First-principles data

Task: estimate the rev-vdW-DF2//r²SCAN+rVV10 result for the etch step Cl2(g) → Cl (on a further Si) + Cl (on a further Si), with the surface's Si-Si parted (the first reaction of Cl2 near the C-Si back bond of (*Si)2CCl2; once the site has reacted with 1 Cl2; C in place of the reacting Si atom) on Cl/Si(100)-(2×1) with Cl-Si-Si-Cl dimers (simulation cell of 1.18 nm²) (remark: not checked against measurements; includes the strain of a crowded layer).
Answer: energy change on adsorption of the intact reactant (negative if bound) -0.22 eV and E(product) − E(separated reactants) -1.56 eV

Q: What does HSE06-D3(BJ)//r²SCAN+rVV10 with a ωB97M-V cluster correction give for the etch step (*O)3Si(SH) + H2O(g) → (*O)3Si(OH) + H2S(g) (H2O replacing SH) on hydroxylated α-cristobalite SiO2(101) (4.9 OH/nm², single silanols) (simulation cell of 1.63 nm²) (remark: not checked against measurements)?
A: The energy change on adsorption of the intact reactant (negative if bound) is -0.73 eV, the reaction energy ΔE_r (free reactants → free products) is -0.47 eV, the ΔE (separated reactants → adsorbed products) is -0.83 eV and the desorption energy of the gas-phase product is 0.35 eV.

Q: What does r²SCAN+rVV10 give for the reaction SiCl2(g) → SiCl2* (addition to dangling bonds; the Si atom bridges the two sites) at the two atoms of one dimer (bare Ge and bare Ge) on otherwise H-covered Si(001)-2×1 (2.36 nm² cell) (remark: not checked against measurements; one of the step's bonds has already formed)?
A: The energy of adsorption before reaction, with negative values for bound states is -1.37 eV.